orthorhombic GeTi5 [Cmmm] / vdW-DF3-opt1 / electronic DOS in a window of about ±0.2 eV centered on the Fermi energy: 1.118 states/eV per atom
tetragonal Au5Hg2Mg [I4/mmm] / r²SCAN / electronic DOS in a window of about ±0.2 eV centered on the Fermi energy: 0.299 states/eV per atom
tetragonal Ag8Ge [I4/mmm] / r²SCAN / electronic DOS in a window of about ±0.2 eV centered on the Fermi energy: 0.234 states/eV per atom / VRH shear modulus G: 27.20 GPa / aggregate Young's modulus Y (VRH): 74.85 GPa / second-order elastic constant C11: 139.7 GPa / second-order elastic constant C12: 68.91 GPa / second-order elastic constant C13: 91.01 GPa
cubic Li3Mg [Fm-3m], using the Li3Tl cell parameters / r²SCAN / electronic DOS in a window of about ±0.2 eV centered on the Fermi energy: 0.478 states/eV per atom / mean Fermi speed: 8.094 10⁵ m/s
Sc3AuIn2 [P4/mmm] / r2SCAN+SOC / electronic DOS in a window of about ±0.2 eV centered on the Fermi energy: 0.827 states/eV per atom
AlAg5Zn2 [I4/mmm] / LDA (remark: doubtful: the k-mesh, or the interpolation on it, may be too coarse) / electronic DOS in a window of about ±0.2 eV centered on the Fermi energy: 0.229 states/eV per atom
orthorhombic ordered Ta3Te1.5S0.5 [Amm2] / vdW-DF (remark: doubtful) / electronic DOS in a window of about ±0.2 eV centered on the Fermi energy: 0.616 states/eV per atom
monoclinic Ge2NbSi2Ti [C2], -2.4% [010] uniaxial strain / GGA-PBEsol / electronic DOS in a window of about ±0.2 eV centered on the Fermi energy: 0.274 states/eV per atom / strain energy: 8.488 meV/atom / tension-positive uniaxial stress: -7.577 GPa
monoclinic CuLa2Zn2 [C2/m] / r²SCAN / electronic DOS in a window of about ±0.2 eV centered on the Fermi energy: 0.721 states/eV per atom
CaAuBi [P63mc], +3% biaxial strain in the (0001) plane, other dimensions held / HSE / electronic DOS in a window of about ±0.2 eV centered on the Fermi energy: 0.050 states/eV per atom
V4Zn4Co [I4/mmm] / OFR2 / electronic DOS in a window of about ±0.2 eV centered on the Fermi energy: 0.677 states/eV per atom
UPdIn [P-62m] / r²SCAN / electronic DOS in a window of about ±0.2 eV centered on the Fermi energy: 1.043 states/eV per atom / spin polarization near EF: 46.62 % / maximum spin magnetic moment on a single atom: 2.471 μB; vs experimental value: ordered moment 1.5 μB (ZrNiAl type, single crystal, for U, square-up +-++- structure below 8.5 K, neutron diffraction)
trigonal Co3Ge3Pd2 [P3m1] / r²SCAN / electronic DOS in a window of about ±0.2 eV centered on the Fermi energy: 0.716 states/eV per atom / spin polarization near EF: -56.74 % / maximum spin magnetic moment on a single atom: 1.622 μB
hexagonal AsAuSr [P-6m2], (0001) plane strained biaxially by -1.2% / r2SCAN+SOC / electronic DOS in a window of about ±0.2 eV centered on the Fermi energy: 0.227 states/eV per atom / mean Fermi speed: 3.763 10⁵ m/s
zincblende cobalt mononitride, +2% biaxial strain in (110), no Poisson relaxation / rSCAN / electronic DOS in a window of about ±0.2 eV centered on the Fermi energy: 0.752 states/eV per atom / mean Fermi speed: 4.802 10⁵ m/s
CaCuOS [P4/nmm] / r²SCAN (remark: doubtful) / electronic DOS in a window of about ±0.2 eV centered on the Fermi energy: 0.934 states/eV per atom